Simulation summary

Task: estimate the r2SCAN+rVV10 result for an F atom (in F2Si; bonded to Si; one of 2 alike) of reacted SiF2 (inserted into a surface Si-Si bond) on Si(100)-(2×1), with one H on each dimer atom (coverage 0.85 per nm²) (remark: other products may be lower).
Answer: interatomic distance between bonded F and Si atoms 1.60 angstrom and z coordinate relative to the highest non-hydrogen atom of the slab without adsorbate 2.4 angstrom

Task: estimate the r2SCAN+rVV10 result for an F atom (in F3Si; bonded to Si; one of 3 alike) of reacted SiF4 (split into F3Si (on O) and F (on Si)) on SiO<sub>2</sub> (amorphous, dried, strained and exposed Si, free OH: 1.4/nm²) (surface coverage 0.69 nm⁻²) (remark: one small patch, and a learned potential made the glass; the surface is metastable, as it has a lower form; other products may be lower).
Answer: interatomic distance between bonded F and Si atoms 1.57 angstrom and z coordinate relative to the highest non-hydrogen atom of the slab without adsorbate -1.3 angstrom